DFT results

F6 In1 P1 (space group R$\bar{3}$, #148) by r²SCAN -> volume 14.4 Å³/atom
Ga1 Ge5 Mn6 Tm1 (space group Cmm2, #35) by r²SCAN -> volume 15.5 Å³/atom